crystal; symmetry; system; functional; result
trigonal LiRhSe2; P-3m1; at 4 gigapascals; PBE0; computed min. direct gap 2.278 eV
trigonal Sc2In3AlN6; P3m1; -; MS2; computed min. direct gap 1.658 eV
monoclinic CdPbHg4Se2Te4; C2; -; BEEF-vdW; computed min. direct gap 1.316 eV
monoclinic Na3TaF8; C2/c; at 4 gigapascals; HSE06; computed min. direct gap 6.779 eV
hexagonal Hf2N2Se; P63/mmc; biaxial ε_∥ = +1.6%, (0001) plane; LDA; computed min. direct gap 1.612 eV
triclinic Cu4P3S4; P-1; -2.4% equibiaxial strain in (001), other strain components zero; LDA; computed min. direct gap 1.207 eV
Zr4IrRh3As4; P-43m; -; HSE06; "computed min. direct gap 1.679 eV; hole effective mass m_h* harmonically averaged over directions 0.310 m0"
monoclinic As2SO2; C2; biaxial ε_∥ = +4.5%, (001) plane; LDA; computed min. direct gap 2.663 eV
chalcopyrite MgGeAs2; -; +2.4% equibiaxial strain in (100), other strain components zero; PBE0-1/3; computed min. direct gap 2.308 eV
Mg4Sb2S; I4/mmm; -; HSE06; "computed min. direct gap 0.945 eV; hole effective mass m_h* harmonically averaged over directions 0.294 m0"
monoclinic C4H6N2Se3; P21/c; -; LDA; computed min. direct gap 2.370 eV
Ba3Mg2Cu2As4; P-3m1; -; r2SCAN; computed min. direct gap 0.873 eV
CS2; Pa-3; -; r²SCAN+D3(BJ); computed min. direct gap 3.518 eV
double perovskite Cs2AgAuCl6; I4/mmm; +1.6% axial strain in the [001] direction; rSCAN; computed min. direct gap 0.732 eV
orthorhombic BiSbO4; Cmmm; -; HSE06; computed min. direct gap 3.110 eV
RnF3; P21/c; on the lattice of XeF3; HSE06+D3; computed min. direct gap 4.563 eV
rhombohedral TiSn3S7Se; R3m; uniaxial ε_[0001] = +2%, ε_⊥ = 0; MVS; computed min. direct gap 1.126 eV
P4SeO7; P-1; at 4 GPa; HSE06+D3(BJ); computed min. direct gap 4.075 eV
alpha-PbO2-type MgH2; -; +1.6% axial strain in the [010] direction; r²SCAN+D4; computed min. direct gap 4.566 eV
monoclinic Ba2N6BrF; Pm; -; PBEsol; computed min. direct gap 4.027 eV
orthorhombic Ag2GeTe3; Cmc21; biaxial ε_∥ = -4.5%, (100) plane; LAK; computed min. direct gap 0.546 eV
trigonal SrMg2Sb2O8; P-3; at the lattice parameters of SrMg2P2O8; DSH; computed min. direct gap 6.755 eV
monoclinic Ga2SSe2; C2/m; -; TASK; computed min. direct gap 1.321 eV
tetragonal LaBaO2Br; I4mm; -; TASK; computed min. direct gap 5.349 eV